DFT results

Compound  Symmetry  Case  Method  Remark  Result
gas-phase dissociation SbMe2(SMe)⁻ → SbMe2⁻ + SMe  -  -  ωB97M-V//ωB97X-D3(BJ)  not checked against measurements  dissociation energy at 0 K 1.71 eV
hexagonal Ti  P63/mmc, hexagonal  N trapped at a vacancy, nearest neighbors of N: 6 Ti  RPBE on rescaled r2SCAN geometries  not checked against measurements; a site further from the vacancy may bind it more  binding energy of interstitial N to the vacancy (positive if they attract, without zero-point energy) -0.12 eV; binding energy of interstitial N to the vacancy (positive if they attract, with zero-point energy from r2SCAN) -0.12 eV
phosphosilicate glass with one P to eight Si (modelled as Si32P4O74)  -  one CO molecule, at one cell's lowest site, centred 3.19 Å from the nearest atom of the undisturbed glass, closest contact C to O 3.13 Å  r2SCAN on r2SCAN+rVV10 geometries  not checked against measurements; the glass is a bond-switching model  solution energy (from the free gas, negative if bound) -0.11 eV
wurtzite-type ZnO with magnesium substituted on 66.7% of the cation sites  -  stress-free, single Mg32Zn16O48 special quasirandom structure, collective polarization reversal through the hexagonal-BN-like intermediate  HSE06 on r2SCAN+rVV10 geometries  -  computed band gap (at the transition state) 4.11 eV
decomposition of adsorbed Al(C2H5)F to adsorbed AlF and adsorbed C2H5 on Al/Rh-terminated RhAl(110)  -  -  rev-vdW-DF2  this method missed its lab check  activation barrier from the adsorbed reactant 0.62 eV
a free-standing (110) film of 4 cation layers cut from tetragonal (P42/nmc) ZrO2  -  indexed on a 3.6 × 3.6 × 5.2 Å cell, with 2 H2O taken up on each face per 26 Å² cell  r2SCAN+rVV10  not checked against measurements; sensitive to the arrangement of H  magnitude of the difference between its faces' vacuum levels 0.01 eV
gaseous W(NtBu)2(NMe2)2  -  name: bis(tert-butylimido)bis(dimethylamido)tungsten (BTBMW)  ωB97X-D3(BJ)  -  shortest W-N distance (center to ligand) 1.756 Å; longest W-N distance (center to ligand) 1.967 Å; smallest N-W-N angle 107 degrees; largest N-W-N angle 116 degrees
wurtzite AlN  P63mc  Mg on Al's site, charge 0, spin 1/2, about C3v symmetry, nucleus: N with 4 Al at 1.89 to 1.90 Å, 2.9 Å from the atom with the most spin, mean of 3 alike  PBEsol on HSE06 geometries  -  isotropic ¹⁴N hyperfine coupling a 1.58 MHz; axial ¹⁴N hyperfine coupling b (A∥ = a + 2b) 2.90 MHz; quadrupole coupling eQVzz/h of ¹⁴N 0.33 MHz; net spin on the atom (in its Voronoi cell) 0.055 electrons
orthorhombic Si2ON2  Cmc21, orthorhombic  substitutional antimony on the silicon site (SbSi)  r2SCAN  -  distance from the Sb atom to its nearest neighbour, N (charge -3) 2.14 Å; displacement of the Sb atom from the lattice site (charge -3) 0.83 Å; distance from the Sb atom to its nearest neighbour, N (charge -4) 2.40 Å; displacement of the Sb atom from the lattice site (charge -4) 1.48 Å
wurtzite-type Al0.67Sc0.33N with yttrium substituted on 8.33% of the cation sites  -  (0001) layer biaxially strained by +2%, one quasi-random Al28Sc16Y4N48 structure, one polar domain  PBEsol  not checked against measurements  piezoelectric constant e33 3.66 C/m²; piezoelectric constant e31 -0.81 C/m²; piezoelectric constant e15 -0.15 C/m²; piezoelectric constant e31,f of a clamped film -4.46 C/m²
elementary step cyclo[C(C(C)(CH3))CCC(CH)CHCH]* -> cyclo[C(C(C)(CH3))CCC(C)CHCH]* + H* on the Ru(0001) surface  -  -  RPBE//rev-vdW-DF2  -  activation barrier from the adsorbed reactant 0.54 eV
cristobalite-like GeSe2  I-42d, tetragonal  substitutional boron on the selenium site (BSe)  r2SCAN+rVV10 with HSE06 band edges  such peaks were too low in GaN  emission peak if radiative (hole capture at charge -3) 1.60 eV
bare RuAl(110) surface  -  surface Ru atom (bonded to 6 Al and 4 Ru, and to O of the adsorbate; 0.1 Å above the adsorbate-free surface's top heavy atom) beside intact adsorbed iPrOH, adsorption density 1.00 nm⁻²  r2SCAN ΔSCF on r2SCAN+rVV10 geometries  its lab check passed, but had no case like this; its calibration, in a metal, may not carry over  core-level Ru 3d5/2 binding energy (from the Fermi level, calibrated to one measured line) 278.79 eV
ZrO2 in the tetragonal P42/nmc structure with Ga replacing 12.5% of the cations, charge-balanced by vacancies on 3.12% of the O sites  -  epitaxial constraint: polar phase (111), biaxial strain +2%, orientation of lowest energy for this phase, 1 SQS, Zr28Ga4O62  r2SCAN+rVV10  not checked against measurements; the tetragonal cell is distorted, and is tetragonal only on average  shortest edge of the pseudocubic cell 5.105 Å; middle edge of the pseudocubic cell 5.108 Å; longest edge of the pseudocubic cell 5.230 Å
otherwise bare amorphous Al2O3 slab carrying 9.9 adsorbed HF per nm²  -  periodic surface cell, 1.11 nm² in area  r2SCAN+rVV10  a rebuilt layer, which a real surface needn't reach; one patch of a glass that a learned potential made; the slab may be too thin  number of broken back bonds in the cell 12
rocksalt Al0.67Sc0.33N co-doped with 8.33% Mg on the cation sublattice and 8.33% O on the anion sublattice  -  cell and ions relaxed to zero stress, single Al28Sc16Mg4N44O4 SQS cell  r2SCAN+rVV10  not checked against measurements  lattice constant a 4.229 Å
Ga substituting for Al at the 180° domain wall on (11-20) in wurtzite AlN  -  armchair inversion domain boundary, supercell charge 0, wall cross-section 107 Å² per defect, wall advancing without bending  LDA on r2SCAN+rVV10 geometries  not checked against measurements  barrier for the wall to step through the defect (easier direction) 1.951 eV; barrier for the wall to step through the defect (harder direction) 1.951 eV; highest overall climb for the wall to pass the defect (easier direction) 2.054 eV; highest overall climb for the wall to pass the defect (harder direction) 2.054 eV; barrier for the same area of wall without the defect 1.946 eV
Ag  -  at the r2SCAN equilibrium geometry  LAK + Boltzmann transport with a constant relaxation time  the same calculation in r2SCAN missed its lab check on Hall coefficients for a constant mean free path  ordinary weak-field Hall coefficient at 295 K (negative if electron-like) -0.876 ×10⁻¹⁰ m³/C
SF6 adsorbed on the clean Ta(110) surface  -  molecular adsorbate, areal density 0.81 nm⁻²  rev-vdW-DF2  the same calculation in r2SCAN+rVV10 missed its lab check; at best metastable, as a reacted form is lower in r2SCAN+rVV10  adsorption energy (negative if bound) -0.19 eV
amorphous phase of In-Ga-Zn-O with 10:1:1 cation stoichiometry  -  O atom (bonded to 4 In; 3.34 Å from the defect) at interstitial H (charge -1; as H on metal; nearest metals In at 1.8 Å, In at 2.1 Å, In at 2.8 Å, In at 2.8 Å and In at 2.8 Å)  r2SCAN  not checked against measurements; a learned potential made the glass; usually not the lowest form at this charge; without the cell's charged background, about 0.2 eV higher per unit of positive charge; with the core hole its sign may differ  initial-state O 1s binding-energy shift (relative to its element's mean in the defect-free film) 0.16 eV; initial-state O 1s binding-energy shift (relative to the same atom without the defect) -0.11 eV
COH* → OH* + C* on Si-terminated tetragonal MoSi2(112)  -  -  RPBE//rev-vdW-DF2  -  activation barrier from the adsorbed reactant 1.20 eV
Si(111), with one H on each top Si atom  -  etch step (*Si)2SiBr2 + Br(g) → (*Si)SiBr3 + *Si• (Br• breaking the Si-Si back bond; once the site has reacted with 1 HBr), 1.15 nm² cell  RPBE//r2SCAN+rVV10  not checked against measurements; without the halogen atom's spin-orbit coupling  adsorption energy before reaction (negative if bound) -0.22 eV
the gas-phase reaction BH2OC(CH3)(CHC(CH3)(O)) → BHOC(CH3)(CHC(CH3)(O)) + H  -  -  r2SCAN+rVV10//PBE0-D3(BJ)  not checked against measurements  reaction enthalpy at 298 K 233.9 kJ/mol
monoclinic HfO2  -  substitutional selenium on the oxygen site (SeO), O site, CN = 3 (Hf), d_avg = 2.08 Å, M = 1 μB (q = +1), 0 μB (q = 0)  HISS  it has rearranged away from the named sites; one charge is never the lowest (negative U); the host also self-traps holes; such values missed their lab check  emission width at 0 K (hole capture at charge 0) 0.47 eV
Ru atom occupying an Ti site in amorphous TiSi  -  averaged over sites  PBEsol on r2SCAN geometries  not checked against measurements; a learned potential made the glass; sites were chosen for an easy hop of the host's atom  barrier to hop into a neighbouring Ti vacancy 0.93 eV
(0001) slab in vacuum with 3 cation layers cleaved from bulk wurtzite ZnO (space group P6_3mc)  -  2×2 cell, with 1 × (O²⁻ added on the positive face and O²⁻ taken off on the negative face) per 36 Å² cell  r2SCAN+rVV10  not checked against measurements  surface stress along the cell's 6.46 Å edge (positive if tensile) 0.12 N/m; surface stress perpendicular to the cell's 6.46 Å edge (positive if tensile) 0.08 N/m; magnitude of the shear surface stress along the cell's 6.46 Å edge 0.03 N/m
fragmentation of adsorbed SiH3SiH2SiH2 into SiH3SiH2 and SiH2 adspecies on Si-terminated TaSi2(10-12)  -  -  rev-vdW-DF2  not checked against measurements  reaction energy (each species adsorbed separately) -0.62 eV
gaseous In(vinyl)2  -  name: divinylindium  ωB97X-D3(BJ)  -  Hirshfeld charge on the In atom 0.41 e; Hirshfeld charge on each vinyl ligand -0.21 e; Hirshfeld spin population on the In atom 0.72; Hirshfeld spin population on each vinyl ligand 0.14
Mo(110) with one threefold-site O atom per two top-layer Mo atoms (2×1 periodicity)  -  Hf atom (in Cl3Hf; bonded to 3 Cl, and to 2 O of the surface) of reacted HfCl4 (split into Cl3Hf (on Mo and O) and Cl (on Mo)), adsorption density 0.89 nm⁻²  r2SCAN+rVV10  other products may be lower  shortest bond length Hf-Cl 2.33 Å; longest bond length Hf-Cl 2.51 Å; shortest bond length Hf-O (to the surface) 2.00 Å; longest bond length Hf-O (to the surface) 2.03 Å; height above the adsorbate-free surface's top heavy atom 1.4 Å
the gas-phase ligand exchange MoH2Cp2 + Al(C2H5)3 → MoH(C2H5)Cp2 + AlH(C2H5)2  -  -  ωB97X-D3(BJ)  -  Mo-C distance (new bond in the first product) 2.24 Å; Mo-C Mayer bond order (new bond in the first product) 0.94; Hirshfeld charge on the Mo in the first product 0.42 e; Al-H distance (new bond in the second product) 1.60 Å; Al-H Mayer bond order (new bond in the second product) 0.95; Hirshfeld charge on the Al in the second product 0.54 e
Pca2_1 Hf0.5Zr0.5O2:(Y,Ge) with 12.5% Y and 6.25% Ge on the cation sublattice and 3.12% charge-compensating V_O on the O sublattice  -  cell and ions relaxed to zero stress, single Hf13Zr13Y4Ge2O62 SQS cell  r2SCAN+rVV10  -  effective coordination number of Ge 4.4; mean bond length of Ge 1.825 Å; effective coordination number of O 3.1; mean bond length of O 2.104 Å
quartz (SiO2)  P3221, trigonal  defect pair of substitutional carbon on the oxygen site and substitutional magnesium on the silicon site (CO–MgSi), charge -1, spin 1/2, about C1 symmetry, nucleus: O with 2 Si at 1.60 to 1.65 Å, 2.83 Å from the atom with the most spin  PBEsol on HSE06 geometries  -  isotropic ¹⁷O hyperfine coupling a -6.98 MHz; axial ¹⁷O hyperfine coupling b (A∥ = a + 2b) -1.46 MHz; quadrupole coupling eQVzz/h of ¹⁷O -5.66 MHz; net spin on the atom (in its Voronoi cell) 0.011 electrons